Simulation summary

| Formula | Space group | System | Functional | Theoretical VBM–CBM gap [eV] |
|---|---|---|---|---|
| WTi5C4Si2 | #156 | - | GAM | 0.00 |
| Na2GaAlO4 | #82 | - | r²SCAN+D3(BJ) | 4.27 |
| thallium(I) hexafluorophosphate | #166 | -0.8% biaxial strain in the (0001) plane | HSE | 7.30 |
| Re3Se4Te2 | P-3m1 | - | HSE | 0.00 |